r²SCAN+rVV10 gives NH3 adsorbed on GaN(0001), with H on three in four of the top Ga atoms (not dissociated, surface concentration 0.95E14 cm-2) (remark: the slab has an unscreened polarization field) a shortest bond from adsorbate N to surface Ga of 2.04 Å and a largest change in N-H bond length on adsorption of 0.006 Å.
HSE06 on r²SCAN geometries gives an O atom (bonded to 2 In, 1 Ga and 1 Zn at 1.83 to 2.33 Å) in amorphous In-Ga-Zn-O (In:Ga:Zn = 4:2:3) (pristine, quenched model 3) (remark: such values missed their lab check; a learned potential made the glass) a quadrupole coupling C_Q of ¹⁷O of -3.94 MHz.